DFT results

Compound  Symmetry  System  Theory  Remark  Result
sapphire (aluminium oxide)  -  Mg$_{Al}$-F$_{O}$ pair, charge 0, atom: Mg with 5 O at 1.93 to 2.07 Å and 1 F at 1.98 Å, part of the defect  r2SCAN ΔSCF  such values missed their lab check, which had only other elements; the frozen core may make Mg's shifts 10 to 20% too large  Mg 2p XPS chemical shift vs. Mg on the Al site (q = -1) 0.85 eV; Mg 2p initial-state CLS vs. Mg_Al (q = -1) 0.80 eV; Mg 2p XPS shift due to final-state effects (referenced to magnesium substituting for aluminum in the -1 charge state) 0.05 eV
hafnium zirconate (HfZrO$_{4}$)  Pc, monoclinic  N$_{O}$-Mg$_{Hf}$ pair, polar orthorhombic phase, Hf and Zr in alternate (001) planes, charge -1, on the O site with 2 Hf at 2.04 to 2.14 Å and 1 Zr at 2.17 Å, atom: Mg with 6 O at 1.97 to 2.45 Å and 1 N at 2.27 Å, part of the defect  PBEsol ΔSCF on r2SCAN geometries  such values missed their lab check, which had only other elements; the frozen core may make Mg's shifts 10 to 20% too large  Mg 2p XPS chemical shift vs. Mg on the Hf site (q = -2) -0.15 eV
MgO  Fm-3m  Cl on O's site, charge +1, atom: Mg with 5 O at 1.94 to 2.12 Å and 1 Cl at 2.32 Å, 2.3 Å from the defect  PBEsol ΔSCF on r2SCAN geometries  such values missed their lab check, which had only other elements; the frozen core may make Mg's shifts 10 to 20% too large  Mg 2p binding energy shift with respect to the pristine bulk 0.64 eV
wurtzite ZnO  P63mc  Li on Zn's site next to Mg on Zn's site, charge -1, atom: Mg with 4 O at 1.92 to 1.98 Å, part of the defect  HSE06 ΔSCF on r2SCAN geometries  such values missed their lab check, which had only other elements; the frozen core may make Mg's shifts 10 to 20% too large  Mg 2p XPS chemical shift vs. Mg on the Zn site (q = 0) -0.54 eV
carbon (C)  Fd-3m, cubic  H$_{i}$-Mg$_{C}$ pair, charge -1, atom: Mg with 1 H at 1.56 Å and 10 C at 1.78 to 2.51 Å, part of the defect  PBEsol ΔSCF on r2SCAN geometries  such values missed their lab check, which had only other elements; the frozen core may make Mg's shifts 10 to 20% too large  Mg 2p XPS chemical shift vs. Mg on the C site (q = -2) 2.52 eV
beta-trisilicon tetranitride  P6$_{3}$/m, hexagonal  Mg$_{Si}$-C$_{Si}$ pair, charge -2, atom: Mg with 4 N at 1.94 to 2.02 Å, part of the defect  HSE06 ΔSCF on r2SCAN geometries  such values missed their lab check, which had only other elements; the frozen core may make Mg's shifts 10 to 20% too large  Mg 2p XPS chemical shift vs. Mg on the Si site (q = -2) 0.60 eV
indium gallium zinc oxide (InGaZnO$_{4}$)  P2/m, monoclinic  Mg$_{Zn}$-Li$_{Zn}$ pair, Ga and Zn ordered in rows, charge -1, atom: Mg with 5 O at 1.96 to 2.15 Å, part of the defect  r2SCAN ΔSCF  such values missed their lab check, which had only other elements; the frozen core may make Mg's shifts 10 to 20% too large  Mg 2p XPS chemical shift vs. Mg on the Zn site (q = 0) -0.46 eV; Mg 2p initial-state CLS vs. Mg_Zn (q = 0) -0.46 eV; Mg 2p XPS shift due to final-state effects (referenced to magnesium substituting for zinc in the 0 charge state) 0.00 eV